Q: What does PET-OMat-S (machine-learned potential) give for Ge$_2$BiSbS$_5$ [#8]?
A: The enthalpy of formation is -0.2 eV/atom.

Q: What does r²SCAN+rVV10 give for a two-dimensional (2D) nanosheet of Au$_2$SO$_4$ [#70] (1 ML) (remark: doubtful: it includes the strain energy of another functional's geometry)?
A: The enthalpy of formation is -0.6 eV/atom.

Q: What does r2SCAN give for PdSeS [#14] (remark: doubtful: it includes the strain energy of another functional's geometry)?
A: The enthalpy of formation is -0.3 eV/atom.

Task: estimate the MACE-MPA-0 (machine-learned potential) result for Al$_2$InGaN$_2$As$_2$ [#35] (remark: doubtful: it relaxed to a cell whose proportions differ from the given one's by over 8%).
Answer: enthalpy of formation -0.4 eV/atom

Q: What does PBEsol give for Ti$_8$C$_3$N [#21]?
A: The enthalpy of formation is -0.9 eV/atom.

Q: What does PET-OMAD-S (machine-learned potential) give for GaAl$_5$ [#12]?
A: The enthalpy of formation is 0.0 eV/atom.

Q: What does MACE-MPA-0 (machine-learned potential) give for calcite-type InBO$_3$?
A: The enthalpy of formation is -2.2 eV/atom.

When Ta2O5 (β, orthorhombic) is measured, the formation enthalpy is -2047.3 kJ/mol.
Q: What does revTPSS give for Ta$_2$O$_5$ [#59] (remark: doubtful: it includes the strain energy of another functional's geometry)?
A: The enthalpy of formation is -2.7 eV/atom.

As measured, NiAl (Pm-3m) has a formation enthalpy of -117.6 kJ/mol (298 K, solid alloy from solid Ni and Al).
Q: What does PBEsol give for NiAl [#198] (remark: doubtful: it includes the strain energy of another functional's geometry)?
A: The enthalpy of formation is -0.6 eV/atom.

Q: What does AM05 give for SnSi$_5$ [#38] (remark: doubtful: it includes the strain energy of another functional's geometry)?
A: The enthalpy of formation is 0.1 eV/atom.

Task: estimate the r2SCAN result for Nb2WMo2 [R-3m] (remark: doubtful: it includes the strain energy of another functional's geometry).
Answer: enthalpy of formation -0.1 eV/atom

Q: What does PBEsol give for SiSeS [#24]?
A: The enthalpy of formation is -0.5 eV/atom.

Task: estimate the vdW-DF-cx result for SnBiSbTe$_4$ [#160].
Answer: enthalpy of formation -0.2 eV/atom

Task: estimate the PBE result for InAl$_3$N$_2$As$_2$ [#6].
Answer: enthalpy of formation -0.4 eV/atom

Q: What does r2SCAN give for Hf$_5$CN$_4$ [#87]?
A: The enthalpy of formation is -1.9 eV/atom.

Q: What does PBEsol give for Hf3S4 [C2/m]?
A: The enthalpy of formation is -1.6 eV/atom.